Simulation summary

compound & method & remark & surface energy σ [J m⁻²] \\
\hline
chalcopyrite copper gallium sulfide(111) & r2SCAN+rVV10 & may be polar & 0.90 \\